* ZrNiSi2 [Cmcm], (100) surface, 9.2 Å film: r2SCAN surface formation energy 1.8 J/m^2